Simulation summary

At the r2SCAN level, a-As₃₉Ge₁₈Te₂₈Se₁₅ (remark: a learned potential made the glass) shows a dielectric constant κ (static) of 15.896.

At the r2SCAN level, amorphous 79Ta₂O₅-21Nb₂O₅ (mol%) (remark: a learned potential made the glass) shows a dielectric constant κ (static) of 19.688.

According to r2SCAN, amorphous Si59Sr34B7 oxynitride with 14% N (remark: a learned potential made the glass) has a dielectric constant κ (static) of 8.434.

According to r2SCAN, amorphous In58Si25Mg17 oxide (remark: a learned potential made the glass) has a dielectric constant κ (static) of 10.970.